{"compound": "Sn2Cr3Fe3Li4O16", "space_group": "P1, #1", "method": "r2SCAN+U", "net spin moment [μB per atom]": 0.0}
{"compound": "Cs3Cu2O4", "space_group": "Cmcm", "method": "r²SCAN", "net spin moment [μB per atom]": 0.0}
{"compound": "Ni8CoFe2", "space_group": "C2/m, #12", "method": "r²SCAN", "net spin moment [μB per atom]": 1.2}
{"compound": "MnMgCaO4F", "space_group": "C2/c, #15", "method": "r2SCAN+U", "net spin moment [μB per atom]": 0.0}